First-principles data

LiK2Rb2F5 in C2/m | DSH | calculated bandgap energy: 11.9 eV
AsClS in No. 156 | DFT-LDA | calculated bandgap energy: 1.3 eV